Calculated properties

Within r2SCAN meta-GGA, monoclinic BaMg7Al5 (Cm, no. 8) is found to have an electronic density of states near the Fermi level (within about 0.4 eV) of 0.379 states/eV per atom.
Within vdW-DF-cx, substitutional Ta on the Lu site (Ta_Lu) in zircon LuVO4 (1-in-6 replacement) is found to have a net magnetic moment of the simulation cell (spin only) of 1.924 μB and a maximum atom-resolved spin moment of 0.741 μB.
Within r²SCAN+D3(BJ), substitutional Zn on the Bi site (Zn_Bi) (next to 3 Bi) in trigonal Bi3Te2S (P-3m1, no. 164) (5.56% Zn substitution) is found to have an a-axis lattice constant of 4.292 Å, a lattice parameter c of 24.00 Å, a doped-site bond distance d_avg, averaged over the 3 nearest neighbours of 2.698 Å and a ΔV_atom/V_atom of -0.864 %.
Within DFT (PBEsol), the (11-20) surface of hexagonal CrMo2CN2 (P-6m2, no. 187) (t_film = 7.0 Å) is found to have an electronic density of states near the Fermi level (within about 0.2 eV) of 0.499 states/eV per atom.
Within HISS, the (110) surface of tetragonal Mg3BN3 (P4/mmm, no. 123) (t_film = 8.7 Å) is found to have an ionization potential (IP) of 4.6 eV.
The (100) surface of tetragonal Ga2BAs3 (I-4m2, no. 119) (t_film = 3.8 Å) was studied in r2SCAN meta-GGA, where its average nearest-neighbor distance equals 2.201 Å, its geometric slab thickness excluding atomic radii equals 5.061 Å and its separation of the closest pair of atoms equals 1.984 Å.
Within MS1, the (100) surface of tetragonal Sr4Au2N (I4/mmm, no. 139) (t_film = 7.6 Å) (remark: doubtful: it includes the strain energy of another functional's geometry) is found to have an E_surf of 0.5 J m⁻².
Within DFT-LDA, neutral interstitial La (La_i) in trigonal La2Cu6P3 (P31m, no. 157) (periodic cell with 33 atoms) is found to have an electronic density of states near the Fermi level (within about 0.4 eV) of 0.327 states/eV per atom.
Within r²SCAN+D3(BJ), monoclinic ordered Hg0.25Zn0.75Te (Cm, no. 8) is found to have a formation energy per atom of -0.4 eV per atom.
Within DFT (PBEsol), Cs3YF6 (P-1) is found to have a computed largest eigenvalue gap in the neighborhood of the Fermi level of 6.176 eV and a computed energy gap between occupied and unoccupied states of 6.176 eV.
A neutral Ti vacancy (site 4 of 4) in Ti9ZnIn2 (P4/mmm) (24-atom cell) was studied in DFT (PBEsol), where its electronic density of states near the Fermi level (within about 0.4 eV) equals 1.308 states/eV per atom.
Within DFT (PBEsol), the (110) surface of tetragonal PtCu4 (I4/mmm, no. 139) (t_film = 7.7 Å) is found to have an electron work function of 5.0 eV.
Within r2SCAN meta-GGA, Ga substituting for Cd in CdBi2 (I4122) (1 in 8) is found to have an electronic density of states near the Fermi level (within about 0.4 eV) of 0.154 states/eV per atom.
Substitutional Mg on the Ca site (Mg_Ca) in cotunnite-type CaF2 (1-in-8 replacement) was studied in ωB97X, where its computed largest eigenvalue gap in the neighborhood of the Fermi level equals 14.49 eV and its computed energy gap between occupied and unoccupied states equals 14.49 eV. As measured, undoped CaF2 (Fm-3m) has a band gap of 12.5 eV.
Within r2SCAN meta-GGA, Ga6NP2As3 (Pm) is found to have an a-axis lattice constant of 6.629 Å, a b of 3.830 Å and a lattice parameter c of 9.337 Å.
Within HSE06 hybrid DFT, a neutral vacant Ag site (Va_Ag) in orthorhombic Rh2AgZn3 (Cmmm, no. 65) (supercell size: 24 atoms, reference: pure elements) (remark: doubtful: it includes the strain energy of another functional's geometry) is found to have a ΔE_f of 0.4 eV.
The (100) surface of triclinic Au4InSi (P-1, no. 2) (t_film = 13.4 Å) was studied in HSE06 hybrid DFT (remark: doubtful: it includes the strain energy of another functional's geometry), where its E_surf equals 0.6 J m⁻².
Within r2SCAN meta-GGA, a neutral Mg-on-Zn antisite (Mg_Zn) (next to 4 S) in rhombohedral MgZn3S2Se2 (R3m, no. 160) (periodic cell with 32 atoms) is found to have an average outward displacement of the defect's nearest neighbors of 0.069 Å and a max. displacement of host atoms of 0.074 Å.
A (100) film of LaPdGaAl2 (about 9 Å thick ({100} on the underlying tetragonal axes), with Si for the outermost Al) was studied in DFT (PBEsol), where its electron work function equals 3.9 eV.
Within r2SCAN meta-GGA, tetragonal MnFe6Ni7 (P4/mmm, no. 123) (remark: doubtful: it includes the strain energy of another functional's geometry) is found to have a formation energy per atom of -0.1 eV per atom.
Within DFT (PBEsol), Ru substituting for Zn in Cu2ZnSnS4 (I-4) (1 in 5) is found to have a computed largest eigenvalue gap in the neighborhood of the Fermi level of 0.204 eV and a computed energy gap between occupied and unoccupied states of 0.000 eV.
orthorhombic NbSe5 (Cmcm, no. 63) was studied in HSE06+D3(BJ) (remark: doubtful: it includes the strain energy of another functional's geometry), where its formation energy per atom equals -0.4 eV per atom.
Within r2SCAN meta-GGA, the (10-11) surface of trigonal CaIr2O6 (P-31m, no. 162) (t_film = 6.6 Å) (remark: doubtful) is found to have a maximum atom-resolved spin moment of 0.779 μB.
Within PBEsol+DMFT, the (110) surface of Zr2Ti2CrN5 (I4/mmm) (4.4 Å film) is found to have a computed bandgap of 0.0 eV.